DFT results

Task: estimate the GGA-PBEsol result for gamma-CuTi-type AgTi.
Answer: C33 165.2 GPa, C44 65.94 GPa, Poisson's ratio (Voigt–Reuss–Hill average) 0.329, longitudinal wave velocity of the polycrystalline aggregate 4.869 km s⁻¹, S-wave velocity of the polycrystalline material 2.456 km s⁻¹ and Debye temperature derived from elastic moduli 321.6 K

Task: estimate the HSE result for In₉AgNi₅ in P31m, No. 157 (-1% biaxial strain in the (0001) plane).
Answer: calculated bandgap energy 0.00 eV

Task: estimate the r²SCAN result for VMnCsF₆ in P3̄1c, No. 163.
Answer: magnetic moment 0.78 μ_B/atom

Task: estimate the GGA-PBEsol result for V₇Ta in I4/mmm, No. 139 (+4.5% shear strain between [001] and [100]).
Answer: calculated bandgap energy 0.00 eV

Task: estimate the r²SCAN result for BaIn₄As₂ in R3̄m, No. 166 (on the lattice of Li4BaAs2).
Answer: mean nearest-neighbor separation 2.749 Å and d_avg (In site to first-shell neighbours) 2.947 Å

Q: What does HSE give for lithium hexahydridoplatinate(IV) (Li₂PtH₆) in Fm3̄m, No. 225 (-2% uniaxial strain along [110])?
A: The calculated bandgap energy is 3.69 eV.

Task: estimate the GGA-PBEsol result for InGa2 in I4/mmm (+1% biaxial strain in the (001) plane).
Answer: electronic DOS in a window of about ±0.2 eV centered on the Fermi energy 0.414 states/eV per atom and Fermi velocity averaged over the Fermi surface 13.47 10⁵ m/s

Q: What does optB88-vdW give for C₂₄H₂₈N₂O₄ in C2/c, No. 15 (at 1 GPa)?
A: The calculated E_g (direct) is 1.624 eV.

Task: estimate the GGA-PBEsol result for CuAg₂Co₂ in R3m, No. 160.
Answer: formation energy from the elements 0.36 eV/atom

Q: What does HISS give for infinite-layer NiYO₂?
A: The electronic DOS in a window of about ±0.2 eV centered on the Fermi energy is 0.049 states/eV per atom and the spin polarisation near the Fermi level is 73.96 %.

Task: estimate the GGA-PBEsol result for Hf3SiO8 in I-42m (remark: doubtful: the cell is unstable against strain in DFT).
Answer: C11 364.4 GPa, C12 247.2 GPa, C13 134.5 GPa, C33 362.3 GPa and C44 -5.78 GPa

Q: What does HSE give for Cd4MnPd5 in P4/mmm (spins ferromagnetic)?
A: The volume per atom is 16.8 Å^3/atom.

Task: estimate the r²SCAN+SOC result for Be₄CsAs₃ in P4/mmm, No. 123 (remark: doubtful: it includes the strain energy of another functional's geometry).
Answer: formation energy from the elements -0.35 eV/atom

Q: What does PET-MAD-S 1.6 (machine-learned potential) give for BaLaS2Br in P4/nmm (remark: without LO-TO splitting)?
A: The highest optical phonon frequency at Γ is 333 cm^-1.

Task: estimate the r²SCAN result for Ru₆AgPt in P4/mmm, No. 123.
Answer: electronic DOS in a window of about ±0.2 eV centered on the Fermi energy 1.251 states/eV per atom

Task: estimate the DFT-LDA result for α-CF4 in C2/c (at 1 GPa).
Answer: calculated bandgap energy 10.89 eV